Simulation summary

r2SCAN meta-GGA predicts that Mg at the Σ3 (111)[1-10] symmetric tilt grain boundary in fcc Rh (substituting for Rh 2.2 Å from the boundary plane, one solute atom per 0.75 nm²) (remark: this method missed its lab check) has a ΔE$_{seg}$ (bulk Rh substitutional reference, negative = exothermic segregation) of -0.10 eV.
r2SCAN meta-GGA gives W-segregated Rh(111)/TiN(001) coincidence interface (on the most loosely packed Rh site, 1.00 nm²/solute, 16:11 matched surface cells, rotated 4.3°, TiN strained by 2.4%/-0.8%) (remark: not checked against measurements; an idealized interface, with no sites tried inside the TiN) a ΔE$_{seg}$ (bulk Rh substitutional reference, negative = exothermic segregation) of -0.07 eV.